Computed values

r²SCAN predicts that C on Al's site next to Mg on Al's site in α-Al2O3 (R-3c) has a metastable transition level above valence band (-2/-3) of 5.58 eV.

HSE gives a pair made of a substitutional calcium impurity at the zirconium site and hydrogen in an interstitial position in monoclinic ZrO2 (remark: the host may rearrange around Ca_Zr–H_i(+1)) a metastable transition level above valence band (+1/0) of 1.53 eV and a metastable transition level below conduction band (+1/0) of 3.68 eV.

HSE predicts that a pair made of a substitutional carbon impurity at the oxygen site and a substitutional indium impurity at the hafnium site in monoclinic HfO2 (P2_1/c, monoclinic) (remark: the host may rearrange around C_O–In_Hf(+5)) has a metastable transition level above valence band (+5/+4) of 2.95 eV and a metastable transition level below conduction band (+5/+4) of 2.74 eV.

r²SCAN gives a pair made of a substitutional tungsten impurity at the hafnium site and a hafnium vacancy in monoclinic ZrHfO4 (Pc, monoclinic) (an ordered alloy) (remark: W_Hf–v_Hf can rearrange into a lower defect; a level of W_Hf–v_Hf may be missing) a metastable transition level above valence band (0/-1) of 0.92 eV and a metastable transition level above valence band (-1/-2) of 0.72 eV.

r²SCAN predicts that a pair made of a substitutional magnesium impurity at the silicon site and a substitutional zirconium impurity at the silicon site in α-quartz SiO2 has a metastable transition level above valence band (-1/-2) of 2.71 eV.

HSE predicts that a pair made of a substitutional beryllium impurity at the boron site and a nitrogen vacancy in h-BN has a metastable transition level above valence band (+2/+1) of 0.26 eV and a metastable transition level below conduction band (+2/+1) of 5.29 eV.

PBE0 predicts that a substitutional fluorine impurity at the oxygen site in hexagonal La2O3 (P-3m1, trigonal) (remark: a level of F_O(0) may be missing) has a metastable transition level above valence band (+1/0) of 5.42 eV and a metastable transition level above valence band (0/-1) of 5.43 eV.

r²SCAN gives Al on Si's site next to a vacancy of N in Si2N2O (Cmc21) (remark: Al_Si–v_N can rearrange into a lower defect) a metastable transition level above valence band (+1/0) of -0.02 eV.